AgBi3O10P2 (No. 1), Sn-on-Bi substitution (Sn_Bi), 1a position with (x, y, z) = (0.18, 0.59, 0.07) / DD-RSH-CAM / (+1/−1) CTL above the VBM: 2.55 eV / (+1/−1) CTL below the CBM: 2.51 eV
Mg3SeS2 (Immm) / DFT (r2SCAN) / mean atomic volume: 19 Å³/atom
TlCu2S2 (I4/mmm), (103) surface, ending in Cu over S / DFT (r2SCAN) / out-of-plane displacement of outer copper atoms (positive away from the slab centre): -0.54 Å
orthorhombic InAgS2, neutral S vacancy defect (v_S), 4a site (0.07, 0.62, 0.36), S-rich conditions / DFT (r2SCAN) / E_f: 2.1 eV
Li8N2Te (No. 109), vanadium-on-Li substitution, site multiplicity 8, Wyckoff letter b, coordinates 0, 0.15, 0.18 / r2SCAN with HSE06 band edges / (+1/0) CTL above the VBM: 2.75 eV / (+1/0) CTL below the CBM: 0.64 eV / (0/−1) CTL above the VBM: 3.23 eV / (0/−1) CTL below the CBM: 0.16 eV
nickelpicromerite (K2Ni(SO4)2·6H2O), (1 0 -2) surface, a half-occupied layer of H termination above a half-occupied layer of H and H, from the bulk band edges / r2SCAN+U / electron affinity χ: 1.4 eV
Mo3Si0.25Ga0.75 (No. 223), configurationally random alloy / DFT (r2SCAN) / average nearest-neighbor distance d(Mo–Si): 2.74 Å / average nearest-neighbor distance d(Mo–Ga): 2.76 Å
Ca2NF (No. 227), N on the F site (N_F) / hybrid DFT (HSE06) (remark: further charges may be stable) / (−1/−2) CTL above the VBM: 1.17 eV / (−1/−2) CTL below the CBM: 1.82 eV